| Formula | Theory | Remark | Energy of adsorption from the free atom (negative for stable adsorption) [eV] |
|---|---|---|---|
| lone Ru adatom on the W-alloyed Mo(110) surface, with W in 25% of top-layer sites | RPBE | the same calculation in r2SCAN+rVV10 missed its lab check on metal adatoms; the added element's arrangement is assumed | -5.928 |
| single Mo adatom on Al(1 ML, pseudomorphic)/Ru(0001) | r2SCAN+rVV10 | this method missed its lab check on metal adatoms; functionals disagree on its spin; the added element's arrangement is assumed | -2.868 |
| a single Cu adatom on Cu(111) with Bi in a quarter of its top layer | r2SCAN+rVV10 | this method missed its lab check on metal adatoms; the added element's arrangement is assumed | -2.964 |
| a single Co adatom on one layer of pseudomorphic Ti on Ta(110) | RPBE | the same calculation in r2SCAN+rVV10 missed its lab check on metal adatoms; functionals disagree on its spin; the added element's arrangement is assumed | -4.166 |
| single Ru adatom on Cu(1 ML, pseudomorphic)/Rh(111) | RPBE | the same calculation in r2SCAN+rVV10 missed its lab check on metal adatoms; the adatom is metastable, as it's lower once it enters or rearranges the surface; it's partly embedded in the top layer; functionals disagree on its spin; the added element's arrangement is assumed | -3.116 |
| tantalum adatom on aluminum (111) | PBEsol | the same calculation in r2SCAN+rVV10 missed its lab check on metal adatoms | -5.094 |
| single Cu adatom on bare rutile TiO2(110) | PBEsol | the same calculation in r2SCAN+rVV10 missed its lab check on metal adatoms; depends on the slab's thickness | -2.141 |
| a single Ag adatom on Ir(111) | PBEsol | the same calculation in r2SCAN+rVV10 missed its lab check on metal adatoms | -2.863 |
| lone Mo adatom on the Zn-alloyed Co(0001) surface, with Zn in 25% of top-layer sites | r2SCAN+rVV10 | this method missed its lab check on metal adatoms; the added element's arrangement is assumed | -3.119 |
| single iridium adatom on bare TiN(111) ending in Ti | rev-vdW-DF2 | the same calculation in r2SCAN+rVV10 missed its lab check on metal adatoms; the program warned about an electronic state | -8.297 |
| oxygen adatom on titanium (0001) | PBEsol | not checked against measurements; the program warned about an electronic state | -9.410 |
| a single Cu adatom on bare tetragonal W2N(001), of the β-Mo2N type | rev-vdW-DF2 | the same calculation in r2SCAN+rVV10 missed its lab check on metal adatoms; the surface is metastable, as it has a lower form | -3.522 |
| a single Mo adatom on W(110) with Ta in a quarter of its top layer | r2SCAN+rVV10 | this method missed its lab check on metal adatoms; the added element's arrangement is assumed | -5.297 |
| ruthenium adatom on silver (110) | PBEsol | the same calculation in r2SCAN+rVV10 missed its lab check on metal adatoms; the adatom is metastable, as it's lower once it enters or rearranges the surface | -4.126 |
| isolated Mn adatom on Cl-terminated Si(100)-(2×1) (one Cl per dimer atom) | r2SCAN+rVV10 | this method missed its lab check on metal adatoms; the adatom is metastable, as it's lower once it enters or rearranges the surface; may depend on the cell and k-mesh | -1.647 |
| single Au atom adsorbed on the bare Ta-terminated θ-TaN(0001) surface | r2SCAN+rVV10 | this method missed its lab check on metal adatoms; the program warned about an electronic state; the slab's magnetism may be an artefact | -4.724 |